{"compound": "trigonal Fe-Rh-Pt compound Fe3RhPt2", "space_group": "P3m1", "system": "cell parameters taken from Ru3RhPt2", "method": "DFT (PBEsol)", "net spin moment [μ_B/atom]": 1.45}